1. reduced-density amorphous InGaZnO$_4$ (ρ = 5.24 g cm⁻³), Ga atom (neighbours O at 1.82, 1.84 and 1.87 Å; H at 1.61 Å; nearest metal Ga at 3.04 Å; 1.61 Å from the defect) at an O vacancy holding two H (charge 0; as two H on metals; the missing O was bonded to 2 In and 1 Ga; nearest metals Ga at 1.8 Å, In at 2.3 Å, In at 2.4 Å, Ga at 3.2 Å and Ga at 3.4 Å): r²SCAN (remark: not checked against measurements; a learned potential made the glass; with the core hole its sign may differ) Ga 1s binding energy shift without final-state effects, relative to the Ga average in the defect-free film 0.38 eV, initial-state Ga 1s core-level shift (CLS) from the same atom's binding energy in the pristine structure 0.56 eV
2. gas-phase reaction Al(CH3CH(CH3)O)Cl2 → Al(CH3)Cl2 + CH3CHO: RPBE//PBE0-D3(BJ) (remark: the same calculation in ωB97M-V missed its lab check on main-group barriers) ΔH‡ at 298 K for one step 121.7 kJ mol⁻¹
3. adsorbate-free Mo (110) facet, C atom (bonded to H and 2 C, and to Mo of the surface; C-C 1.43 to 1.46 Å, C-surface Mo 2.21 Å; one of 3 alike) of intact adsorbed benzene, coverage 0.89 per nm²: r2SCAN on r2SCAN+rVV10 geometries Bader effective charge of carbon in the ground state -0.15 e, Bader charge on core-ionised C, counting the hole's positive charge -1.29 e, Bader electrons gained by the adsorbate upon core-hole creation (overestimates the charge transfer) 0.86
4. [Cu(C$_5$H$_7$O$_2$)(OH)(H$_2$O)$_3$](aq), octahedral, doublet, ligand bound by 2 carbonyl O; ligand, in any protonation state: acetylacetonate: ωB97M-V/SMD//B3LYP-D4 with 12 explicit outer waters summed IAO partial charge of the outer waters -0.11 e
5. solid YF$_3$ (space group Pnma), etch reaction YF3(s) + 2 CH4(g) → YF(CH3)2(g) + 2 HF(g): rev-vdW-DF2//r2SCAN+rVV10 (remark: only r2SCAN+rVV10 has a lab check's verdict) overall reaction energy, normalised to the number of atoms removed 9.49 eV
6. N dangling bond bonded to three Ga, close to the interface of SiO$_2$ on polar GaN faces, 0.8 Å into the GaN from interface 2, the N face, (000-1), of GaN against SiO2, total charge 0, reaction: N-H → bare N + H on a nearby anion: RPBE + transition-state theory with a kT/h prefactor (remark: one path at one site in one model; not checked against measurements) log10(k$_f$/s⁻¹) with zero-point energy correction at 125 °C -1.1, log10(k$_f$/s⁻¹) with zero-point energy correction at 400 °C 4.8
7. amorphous HfO$_2$ with 6.7×10¹⁴ F atoms/cm², reaction Hf* + NH3(g) → Hf(NH3)* at a top Hf atom (originally bonded to 5 F and 1 O), 1.19 nm² cell: HSE06-D3(BJ)//r2SCAN+rVV10 (remark: not checked against measurements; a state may be metastable; one patch of a glass that a learned potential made; the surface is metastable, as it has a lower form) ΔE of ligand uptake -1.43 eV
8. gaseous C2F5I, name: pentafluoroiodoethane: ωB97X-D3(BJ) shortest distance between bonded carbon and fluorine atoms 1.332 Å, longest C-F bond 1.342 Å, C–C interatomic distance 1.552 Å, r(C–I) 2.128 Å